DFT results

Q: What does RPBE ΔSCF on r2SCAN+rVV10 geometries give for a C atom (bonded to 3 H and N; one of 3 alike) of intact adsorbed NMe3 on Mo(110) slab with a p(2×1) array of O adatoms in threefold-coordinated hollows (½ monolayer) (coverage 0.89 per nm²) (remark: its lab check passed, but had no case like this)?
A: The C 1s core-electron binding energy (CEBE) from EF on a scale anchored to one measured line is 285.52 eV.